Simulation summary

SiCl4 adsorption on GaN(10-10) bearing Ga–OH and N–H terminations, one per top atom, coverage 1.01 per nm², intact / r2SCAN+rVV10 (remark: at best metastable, as a reacted form is lower in r2SCAN+rVV10) / shortest bond length between an Si atom of the adsorbate and an O atom of the surface 1.87 angstrom / shortest H-bond distance r(H···Cl), surface N-H donor 2.42 angstrom / largest adsorption-induced change in Si-Cl bond length 0.317 angstrom
Si(nPr)Cl3 adsorbed on amorphous Al2O3 with 7.2 OH per nm², coverage 0.90 per nm², intact / r2SCAN+rVV10 (remark: one small patch, and a learned potential made the glass; the surface is metastable, as it has a lower form; at best metastable, as a reacted form is lower in r2SCAN+rVV10; a bond of the surface opens) / shortest bond length between an Si atom of the adsorbate and an O atom of the surface 1.73 angstrom / shortest H-bond distance r(H···Cl), surface O-H donor 2.21 angstrom / largest adsorption-induced change in Si-Cl bond length 0.332 angstrom / largest adsorption-induced change in Si-C bond length 0.021 angstrom